At the LAK on r²SCAN geometries level, an O atom (neighbours Ga at 1.86 Å (which has 4 O), In at 2.09 Å (5 O), In at 2.19 Å (6 O); 2.49 Å from the defect) at interstitial H (charge -1; as H on metal; nearest metals Zn at 1.6 Å, In at 1.9 Å, Ga at 2.5 Å, Ga at 3.0 Å and Ga at 3.4 Å) in amorphous In-Ga-Zn oxide (In:Ga:Zn = 1:1:2) (remark: such values missed their lab check; a learned potential made the glass; usually not the lowest form at this charge; includes a lasting rearrangement of the glass) shows a quadrupole coupling C_Q of ¹⁷O of 4.79 MHz and a field-gradient asymmetry η of 0.36. At the DFT (r2SCAN) level, fluorine at an interstitial site neighboring an indium substitutional on gallium in gallium nitride (GaN) (ground-state structure at each charge state q) (remark: not checked against measurements) shows a relaxation volume (charge -1, Fermi level at the valence band top) of 15.1 Å³, a relaxation volume (charge -1, Fermi level at the conduction band bottom) of 9.4 Å³, a slope of the formation energy with tensile biaxial strain in the (001) plane (charge -1, Fermi level at the valence band top) of -268 meV/%, a slope of the formation energy with tensile strain under uniaxial stress along [100] (charge -1, Fermi level at the valence band top, minimum over orientations) of -98 meV/% and a slope of the formation energy with tensile strain under uniaxial stress along [100] (charge -1, Fermi level at the valence band top, maximum over orientations) of -87 meV/%. At the DFT (PBEsol) level, the band of the O-H stretch of hydrogen-bonded OH bonded to two Hf (2 modes per cell) at the reacting site before the step O-H* + SiCl4 → O-SiCl3* + HCl on hydroxylated m-HfO2(-111) (2.3 terminal OH and 2.3 μ-OH per nm²) (1.3 nm² per periodic cell) (remark: not checked against measurements) shows an infrared intensity (per cell, field normal to the surface) of 93 km/mol. At the DFT (r2SCAN) level, an O atom (bonded to 1 Ga and 2 Zn; 3.53 Å from the defect) at an O vacancy with one H 2.5 Å away (charge -1; as H on metal; the missing O was bonded to 1 Ga and 3 Zn; the metals nearest to the vacant site are Ga at 1.6 Å, Zn at 1.6 Å, Zn at 1.7 Å, Zn at 2.5 Å and Ga at 3.2 Å) in a-GaZnO (Ga:Zn = 1:5) (remark: such values missed their lab check; a learned potential made the glass; metals trap two of the electrons, and in HSE06 such forms are almost never as stable as charge +1) shows a quadrupole coupling C_Q of ¹⁷O of 3.69 MHz and a field-gradient asymmetry η of 0.38. At the binary-encounter-Bethe (BEB) theory on G0W0 levels//ωB97X-D3(BJ) level, gaseous Fe(PF3)2 (name: bis(trifluorophosphine)iron) (remark: not checked against measurements) shows an electron-impact ionization rate coefficient (Maxwellian electrons, kT = 2 eV) of 5.8e-16 m³/s, an electron-impact ionization rate coefficient (Maxwellian electrons, kT = 3 eV) of 3.3e-15 m³/s, an electron-impact ionization rate coefficient (Maxwellian electrons, kT = 5 eV) of 1.8e-14 m³/s and an electron-impact ionization rate coefficient (Maxwellian electrons, kT = 10 eV) of 9.5e-14 m³/s. At the DFT (r2SCAN) level, an O atom (bonded to 1 In and 3 Zn; 2.95 Å from the defect) at an O vacancy holding two H (charge +2; as one H on metal and a hydroxyl; the missing O was bonded to 4 Zn; nearest metals Zn at 1.9 Å, Zn at 2.0 Å, Zn at 2.2 Å, Zn at 2.4 Å and Zn at 2.7 Å) in a-InZnO (In:Zn = 1:5) (remark: such values missed their lab check; a learned potential made the glass) shows a quadrupole coupling C_Q of ¹⁷O of 2.92 MHz and a field-gradient asymmetry η of 0.82. At the r²SCAN ΔSCF level, the copper vacancy neighboring a zinc substitutional on copper in cuprite (cuprous oxide) (charge 0, atom: Zn with 4 O at 2.02 Å, part of the defect) (remark: such values missed their lab check, which had only other elements; less sure, as charge may have moved towards the hole) shows a core-level Zn 2p binding-energy shift (relative to Zn on Cu's site at charge +1) of -1.16 eV and a final-state (screening) part of the Zn 2p shift (relative to Zn on Cu's site at charge +1) of 0.90 eV. According to DFT (PBEsol), Ru in Fm-3m (in tension along [211], other stresses relaxed) (remark: past the first instability in r2SCAN) has a true tensile stress (at 7.5% tensile strain) of 31.4 GPa, a true tensile stress (at 10% tensile strain) of 38.4 GPa, a true tensile stress (at 12.5% tensile strain) of 43.7 GPa, a true tensile stress (at 15% tensile strain) of 47.1 GPa, a true tensile stress (at 17.5% tensile strain) of 49.1 GPa and a true tensile stress (at 20% tensile strain) of 49.1 GPa.